Calculated properties

RhSc₆Se₂ in P-62m
functional: DFT (r2SCAN)
reflectivity (450 nm): 35 %
reflectivity (550 nm): 51 %
reflectivity (633 nm): 55 %
reflectivity (650 nm): 56 %